Computed values

compound & case & method & length of the breaking H–O bond [angstrom] & Mayer bond order of the scissile hydrogen–oxygen bond & d(Mo–H) of the forming bond [angstrom] & Mayer bond order of the incipient Mo···H bond & d(Mo–O) of the forming bond [angstrom] & Mayer bond order of the incipient Mo···O bond \\
\hline
transition state of the gas-phase reaction MoCp2 + Si(OH)(CH3)(OSiH3)2 → MoH(OSi(CH3)(OSiH3)2)Cp2 & singlet path; second reactant: a molecular model of a silanol beside a methyl; surface modeled: a low-k organosilicate & ωB97X-D3(BJ) & 1.22 & 0.40 & 1.79 & 0.45 & 2.22 & 0.27 \\